Task: estimate the r2SCAN result for gallium substituting for zirconium paired with hafnium substituting for zirconium in monoclinic ZrO2 (P21/c, No. 14) (charge -1) (remark: such values missed their lab check, which had only other elements).
Answer: initial-state Zr 3d core-level binding energy shift relative to the pristine crystal for an atom 3.2 Å from the defect center -0.22 eV, initial-state Zr 3d core-level binding energy shift relative to the pristine crystal for an atom 3.3 Å from the defect center -0.22 eV, initial-state Zr 3d core-level binding energy shift relative to the pristine crystal for an atom 4.6 Å from the defect center -0.34 eV and initial-state Zr 3d core-level binding energy shift relative to the pristine crystal for an atom 5.2 Å from the defect center -0.31 eV

Q: What does r2SCAN give for Al on Zr's site next to Ti on Hf's site in HfZrO4 (Pc) (polar orthorhombic phase, Hf and Zr in alternate (001) planes, charge -1) (remark: such values missed their lab check, which had only other elements)?
A: The initial-state Zr 3d core-level binding energy shift relative to the pristine crystal for an atom 2.9 Å from the defect center is -0.34 eV, the initial-state Hf 4f core-level binding energy shift relative to the pristine crystal for an atom 3.0 Å from the defect center is -0.41 eV and the initial-state Hf 4f core-level binding energy shift relative to the pristine crystal for an atom 5.3 Å from the defect center is -0.17 eV.